{"formula": "B1 NdP", "case": "(001) slab, 5.8 Å film", "xc": "PBEsol", "⟨dNN⟩ [Å]": 2.815, "z_max − z_min of the slab's atomic positions [Å]": 2.828, "minimum distance between any two atoms [Å]": 2.815}
{"formula": "vanadium ruthenium silicide VRu₃Si₂", "sg": "P4/mmm", "case": "(110) slab, 8.2 Å film", "xc": "PBEsol", "⟨dNN⟩ [Å]": 2.473, "z_max − z_min of the slab's atomic positions [Å]": 6.354, "minimum distance between any two atoms [Å]": 2.418}
{"formula": "ReS₅SeTa₂", "sg": "Cm", "case": "two-dimensional (2D) nanosheet, 1 layer", "xc": "r2SCAN+D3(BJ)", "⟨dNN⟩ [Å]": 2.422, "thickness excluding van der Waals radii [Å]": 3.264, "lattice parameter a [Å]": 5.674, "b lattice parameter [Å]": 9.785}
{"formula": "ordered Hg₀.₅Mg₀.₅Te", "sg": "R3m", "case": "(112̄0) slab, 4.6 Å film", "xc": "r2SCAN", "⟨dNN⟩ [Å]": 2.738, "z_max − z_min of the slab's atomic positions [Å]": 2.889, "minimum distance between any two atoms [Å]": 2.721}
{"formula": "PdSnSe4", "sg": "P2/m", "case": "sheet, 1 layer", "xc": "r2SCAN+D3(BJ)", "⟨dNN⟩ [Å]": 2.552, "thickness excluding van der Waals radii [Å]": 3.024, "lattice parameter a [Å]": 3.754, "b lattice parameter [Å]": 6.457}
{"formula": "Mo-Ir-Pt compound Mo₃IrPt₂", "sg": "P2/m", "case": "(100) slab, 9.7 Å film", "xc": "r2SCAN", "⟨dNN⟩ [Å]": 2.690, "z_max − z_min of the slab's atomic positions [Å]": 7.956, "minimum distance between any two atoms [Å]": 2.648}
{"formula": "Sr4Ag", "sg": "Fdd2", "case": "(110) surface, 10.4 Å film", "xc": "r2SCAN", "⟨dNN⟩ [Å]": 3.124, "z_max − z_min of the slab's atomic positions [Å]": 9.320, "minimum distance between any two atoms [Å]": 3.056}
{"formula": "Co-Pt-Pd compound CoPt₂Pd₂", "sg": "I4/mmm", "case": "(110) slab, 3.8 Å film", "xc": "r2SCAN", "⟨dNN⟩ [Å]": 2.594, "z_max − z_min of the slab's atomic positions [Å]": 1.885, "minimum distance between any two atoms [Å]": 2.529}